When the reaction of W(C₆H₆)₂ gas with 18 CH₃CH(CH₃)OH gas to form solid tungsten, 18 CH₃C(CH₃)O(g) and 12 CH₄(g) is calculated with ωB97M-V with measured sublimation enthalpies (remark: this method missed its lab check), the reaction enthalpy at 298 K is -3.40 eV.
We ran DFT (r2SCAN) on the complex formed by a Si dopant on a Ga site and a Mg dopant on a Ga site in 3C-GaP (charge 0, Cs symmetry, local vibrational mode: the 2nd highest of 4 found about its light atoms) and found that its harmonic wavenumber is 458 cm-1, its harmonic wavenumber (64-site cell, one k-point) is 454 cm-1 and its harmonic wavenumber (³⁰Si in place of ²⁸Si at the defect's Si) is 450 cm-1.
We ran hybrid DFT (HSE06) on the complex formed by the Ga vacancy and a Si dopant on a Ga site in wurtzite GaN (net spin 1 μB at charge +1 and 2 μB at charge 0) (remark: the spin is unsure; may be a broken-symmetry spin state) and found that its transition level above valence band (+1/0) is 0.95 eV and its transition level below conduction band (+1/0) is 2.26 eV.
When a vacancy of B beside O on N's site in free-standing monolayer h-BN is calculated with r²SCAN+rVV10 with spin–orbit coupling (remark: the conduction band edge is a weakly bound state; an unsure charge correction; such values missed their lab check), the transition level below conduction band (-1/-2) is -0.58 eV.